{"formula": "initially uncovered monoclinic-phase ZrO2 (-111) facet following adsorption of 3.0 HBr per square nanometre", "case": "1.33 nm² supercell", "xc": "r2SCAN+rVV10", "remark": "a rebuilt layer, which a real surface needn't reach; from a provisional projection", "mean ICOHP of the intact back bonds to O before the modification (surface Zr bonded to 1 Br of the added atoms) [eV]": -4.16, "mean ICOHP of the intact back bonds to O after the modification (surface Zr bonded to 1 Br of the added atoms) [eV]": -4.11}